Task: estimate the a mean-field microkinetic model on r2SCAN+rVV10//rev-vdW-DF2 (worse than guessing on published processes) result for thermal ALD of NbSi$_{2}$ on Si-terminated NbSi$_{2}$(10$\bar{1}$2) using NbF$_{5}$ and then SiH$_{3}$CH$_{3}$ (doses: 10 Pa for 2 s then 100 Pa for 10 s, with 5 s purges) (remark: this model missed its lab check; saturation is unsure, as dense layers rebuild the surface; self-limited growth, off the film's composition, with solid Nb6C5 favoured).
Answer: net Nb growth per cycle at 200 °C 2.1 atoms/nm², net Si growth per cycle at 200 °C 0.00 atoms/nm², net Nb growth per cycle at 300 °C 3.1 atoms/nm² and net Si growth per cycle at 300 °C 0.51 atoms/nm²